The (001) surface of Fe6AlSi5 (Immm) (d_slab = 17.5 Å) was studied in r²SCAN (remark: doubtful: the cells may be in different spin or electronic states, so their differences needn't come from the stated change), where its density of electronic states g(E) within roughly 0.2 eV on either side of the Fermi level equals 0.383 states/eV per atom.